Calculated properties

Crystal, Symmetry, System, Functional, Average volume per atom [Å³/atom]
C5 Nb2 Si2 Ta1, P3m1, -, r2SCAN+D3(BJ)-ATM, 12.6
Nb3Te2, I4/mmm, +2% biaxial strain in the (001) plane, rev-vdW-DF2, 23.6